First-principles data

Crystal; Symmetry; Case; Method; Remark; Result
cubic La3Sb; Pm-3m, no. 221; -; r²SCAN; -; density of states within about 0.4 eV of the Fermi level 1.128 states/eV per atom
monoclinic Zr4Se3Te5; Pm, no. 6; -; r2SCAN+D3(BJ); -; density of states within about 0.4 eV of the Fermi level 0.211 states/eV per atom
tetragonal V5W11; P4/mmm, no. 123; neutral W on the vanadium site (site 2 of 3), 32-atom supercell; r2SCAN+rVV10; -; density of states within about 0.4 eV of the Fermi level 0.445 states/eV per atom
η-carbide-type Ti4Ni2O; -; -; GGA-PBEsol; -; density of states within about 0.4 eV of the Fermi level 1.094 states/eV per atom
tetragonal MgPt6Sn; P4/mmm, no. 123; neutral Mg on the Sn site, 32-atom supercell; DFT-LDA; -; density of states within about 0.4 eV of the Fermi level 0.670 states/eV per atom
rhombohedral Hf2Ti3Rh; R-3m, no. 166; Co on the Rh site, substitution level 1/4; r²SCAN; -; density of states within about 0.4 eV of the Fermi level 1.150 states/eV per atom
monoclinic MgIn2; C2/c, no. 15; Li on the Mg site, substitution level 1/8; GGA-PBEsol; -; density of states within about 0.4 eV of the Fermi level 0.400 states/eV per atom
orthorhombic ScTi7Ni4; Imma, no. 74; middle dopant pair; SG4; -; density of states within about 0.4 eV of the Fermi level 1.360 states/eV per atom
tetragonal NiO; P4_2/mmc, no. 131; -; GGA-PBEsol; -; density of states within about 0.4 eV of the Fermi level 0.471 states/eV per atom
HfPtGe; P31m; Co substituting for Pt, 1 in 9; r²SCAN; doubtful: the cells may differ in a second way, such as a distortion that only some of them made, so their differences needn't come from the stated change; density of states within about 0.4 eV of the Fermi level 0.379 states/eV per atom
FeAg3F7; Cm; Pd substituting for Ag (7-fold site), 1 in 9; GGA-PBEsol; -; "density of states within about 0.4 eV of the Fermi level 0.323 states/eV per atom; spin polarisation near the Fermi level 36.49 %; net spin moment of the cell 11.02 μB; largest spin moment on one atom 3.894 μB"
Hf4ZnGaN2; P-6m2; neutral Hf vacancy (site 2 of 2), 32-atom cell; r2SCAN+SOC; -; density of states within about 0.4 eV of the Fermi level 0.355 states/eV per atom
V2Ru3Zn; P4/mmm; -; HSE; -; density of states within about 0.4 eV of the Fermi level 0.384 states/eV per atom
tetragonal TiRuAgAl; I-4m2, no. 119; -; MVS; -; density of states within about 0.4 eV of the Fermi level 0.739 states/eV per atom
orthorhombic Fe3PtPdNi7; Pmm2, no. 25; neutral Pd on the Fe site (next to 10 Ni and 2 Pt), 48-atom supercell; r²SCAN; -; "density of states within about 0.4 eV of the Fermi level 0.637 states/eV per atom; spin polarisation near the Fermi level -56.41 %; net spin moment of the cell 59.22 μB; largest spin moment on one atom 3.344 μB"
tetragonal Tl2CuNiF6; P4/mmm, no. 123; -; HSE03; "not the ground state; doubtful: it relaxed to a cell whose proportions differ from the given one's by over 8%"; "density of states within about 0.4 eV of the Fermi level 0.004 states/eV per atom; largest spin moment on one atom 1.812 μB"
Pt5Se8Te2; P-3m1; Br substituting for Se (site 3 of 4), 1 in 24; HSE06+D3(BJ); -; density of states within about 0.4 eV of the Fermi level 0.225 states/eV per atom
anti-ThCr2Si2-type La2BiO2; -; Ti on the La site, substitution level 1/10; HSE; -; density of states within about 0.4 eV of the Fermi level 0.174 states/eV per atom
orthorhombic Sr2Zn4InAl3; C222, no. 21; -; vdW-DF-cx; -; density of states within about 0.4 eV of the Fermi level 0.375 states/eV per atom
monoclinic La3Ru2Zn9; C2/m, no. 12; neutral Ru on the La site (17-fold site), 28-atom supercell; GGA-PBEsol; -; density of states within about 0.4 eV of the Fermi level 0.606 states/eV per atom
trigonal NbWS3Se; P3m1, no. 156; -; GFN1-xTB (tight binding); doubtful: it relaxed to a cell whose proportions differ from the given one's by over 8%; density of states within about 0.4 eV of the Fermi level 0.540 states/eV per atom
hexagonal CaMg3Cu3; P6_3/m, no. 176; -; SG4; -; density of states within about 0.4 eV of the Fermi level 0.375 states/eV per atom
Ta3NbW2Ru2; Pmm2; neutral Ru-on-W antisite, 32-atom cell; r²SCAN; doubtful: the average over energy may be far from the value at the Fermi level itself, and can even change the other way; density of states within about 0.4 eV of the Fermi level 0.514 states/eV per atom
hexagonal Hf6PtIn2; P-62m, no. 189; neutral Hf on the In site, 27-atom supercell; MS0; -; density of states within about 0.4 eV of the Fermi level 0.880 states/eV per atom